Simulation summary

Q: What does DD-RSH-CAM give for antimony substituting for sulfur in triclinic Ge$_4$SeS$_3$ in No. 2 (an ordered alloy, on the 2i site with 3 Ge neighbours at a mean 2.44 Å)?
A: The distance from the Sb atom to its nearest neighbour, Ge (charge +1) is 2.70 Å, the displacement of the Sb atom from the lattice site (charge +1) is 0.44 Å, the distance from the Sb atom to its nearest neighbour, Ge (charge 0) is 2.70 Å, the displacement of the Sb atom from the lattice site (charge 0) is 0.12 Å, the distance from the Sb atom to its nearest neighbour, Ge (charge -1) is 2.69 Å and the displacement of the Sb atom from the lattice site (charge -1) is 0.21 Å.

Task: estimate the HSE06 hybrid DFT result for antimony substituting for selenium in α-germanium monoselenide in No. 62.
Answer: distance from the Sb atom to its nearest neighbour, Ge (charge +1) 2.70 Å and displacement of the Sb atom from the lattice site (charge +1) 0.46 Å